We ran r2SCAN+rVV10 on a supported In_3 cluster on hydroxylated α-Al2O3(0001) at a bridging-OH density of 15.3 nm⁻² (energetically preferred flat adsorption geometry) and found that its shortest In-In distance in the cluster is 2.88 Å, its shortest distance to a surface O atom is 2.50 Å, its total Bader charge of the cluster is 0.18 e, its sum of the Hirshfeld spin moments of the cluster atoms is 0.9 μ_B and its metal–support adhesion energy of the whole cluster, with the free cluster held in its adsorbed shape (positive if bound) is 1.52 eV. We ran r²SCAN on a hydrogen interstitial adjacent to a fluorine interstitial in wurtzite GaN in P63mc (charge state 0) and found that its Bader charge on a single N atom at 1.5 Å from the defect centre is -1.44 e, its Bader charge on a single Ga atom at 1.8 Å from the defect centre is 1.64 e, its 2-atom average of the Ga net atomic charge (Bader) at 2.3 Å from the defect center is 1.64 e, its 2-atom average of the N net atomic charge (Bader) at 2.6 Å from the defect center is -1.61 e, its 2-atom average of the Ga net atomic charge (Bader) at 2.9 Å from the defect center is 1.68 e and its 3-atom average of the N net atomic charge (Bader) at 2.9 Å from the defect center is -1.59 e. We ran r2SCAN ΔSCF on r2SCAN+rVV10 geometries on a C atom (in C9H24HfN3O3; bonded to 2 H, N and C; one of 2 alike) of the adsorbed product of the step O-Hf(NEtMe)3* + O3 → O-Hf(NEtMe)2(NMeCHMe-OOOH)* (earlier: Hf(NEtMe)4 binds at O-H and loses NEtMe as HNEtMe) on α-cristobalite SiO2(101) with 4.9 Q³ silanols/nm² (at a coverage of 0.61/nm²) (remark: its lab check passed, but had no case like this; the product may have lower forms) and found that its carbon 1s ionisation energy referred to the adsorbate-free surface's vacuum level after calibration against a single measured line is 290.75 eV. We ran RPBE//rev-vdW-DF2 on the reaction MoCp2* + H* → Mo(Cp)* + CpH* on Mo/Si-terminated tetragonal MoSi2(110) (remark: the saddle is only one stage's, and another may be higher; DFT didn't follow the whole path) and found that its E_act vs. separately adsorbed reactants is 1.04 eV. When an In atom (neighbours O at 2.09, 2.12, 2.17, 2.18, 2.19 and 2.26 Å; nearest metal Ga at 2.87 Å; 2.56 Å from the defect) at interstitial H (charge +1; as a hydroxyl; nearest metals In at 2.6 Å, In at 2.6 Å, In at 2.9 Å, In at 3.2 Å and Ga at 3.4 Å) in In-Ga-O in the amorphous phase (In:Ga at. ratio 2:1) is calculated with LAK on r2SCAN geometries (remark: such values missed their lab check, which had only other elements; a learned potential made the glass), the quadrupole coupling constant C_Q of ¹¹⁵In is -141 MHz and the quadrupolar asymmetry parameter η_Q is 0.61. We ran HSE06 on r2SCAN geometries on an O atom (bonded to 1 In, 1 Ga and 1 Zn; 3.59 Å from the defect) at interstitial H (charge -1; as a hydroxyl; nearest metals Ga at 2.4 Å, Zn at 2.5 Å, In at 3.1 Å, Ga at 3.4 Å and Zn at 3.6 Å) in low-density amorphous InGaZnO4 (5.53 g/cm³) (remark: such values missed their lab check; a learned potential made the glass; metals trap two of the electrons, and in HSE06 such forms are almost never as stable as charge +1; includes a lasting rearrangement of the glass) and found that its ¹⁷O quadrupole coupling constant (C_Q) is 4.59 MHz. We ran RPBE//rev-vdW-DF2 on CCCCC adsorbed on Ru(10-15) (remark: the same calculation in rev-vdW-DF2 missed its lab check) and found that its formation energy relative to CH4(g) and H2(g) is 8.42 eV. We ran rev-vdW-DF2 on r2SCAN+rVV10 geometries on one Ne atom in CH2-bridged OSG (SiCOH) with CH2 at 25% of the bridging sites (modeled as Si32C16O48H32) (at the migration bottleneck of one glass model, centred 1.85 Å from the nearest atom before gas insertion, tightest contact 2.07 Å from guest Ne to host H) (remark: not checked against measurements; the glass is a bond-switching model) and found that its energy barrier for permeation from the gas phase to the highest saddle point on the most favourable path through the glass is 0.12 eV and its bottleneck energy of the easiest diffusion path through the glass, relative to the most stable site is 0.17 eV. When O_i near the a-SiO2/a-InGaZnO4 interface (1.7 Å into the amorphous InGaZnO4 from interface 2, bonded to 1 O at charge +2, bonded to 1 Ga + 1 In + 1 Zn at charge -2) is calculated with TASK (remark: one site in one model; one charge is only metastable; the glass itself may hold the carrier; not converged with the cell's size; the same calculation in HSE06 missed its lab check), the +2/+1 CTL referenced to the VBM of amorphous InGaZnO4 is -0.25 eV. We ran RPBE on r2SCAN+rVV10 geometries on one Mn atom on a perfect, vacancy-free 1H-WSe2 ML sheet (freestanding) (remark: not checked against measurements; assumes that the spin changes freely) and found that its activation energy for penetration of the sheet from the site where it lands is 0.72 eV. We ran HSE06 on r2SCAN geometries on an O atom (bonded to 2 In and 1 Ga at 1.82 to 2.22 Å) in In-Ga-O in the amorphous phase (In:Ga at. ratio 1:1) (non-defective cell, melt-quench realization 2) (remark: such values missed their lab check; a learned potential made the glass) and found that its ¹⁷O quadrupole coupling constant (C_Q) is 5.12 MHz. When the reaction O-H* + HfCp2Me2 → O-Hf(C5H5)2Me* + CH4 (HfCp2Me2 = bis(cyclopentadienyl)dimethylhafnium) at a full inhibitor layer of trimethoxy(propyl)silane (bound by Si(nPr)(OMe)3 + H* → SiC5H13O2* + CH4O; 2.5 per nm²), less one molecule per cell, on amorphous HfO2 with 6.7 OH per 100 Å² of surface (1.19 nm² supercell) is calculated with HSE06-D3(BJ)//r2SCAN+rVV10 (remark: not checked against measurements; one patch of a glass that a learned potential made), the transition-state level, with the zero of energy at the separated reactants is 0.38 eV, the activation energy E_a referenced to the adsorbed state is 1.53 eV, the TS energy on the inhibited surface relative to that on the uninhibited surface, each at its best site is 0.86 eV, the E(adsorbed products) − E(separated reactants) is -1.60 eV and the E(separated products) − E(separated reactants) is -1.72 eV.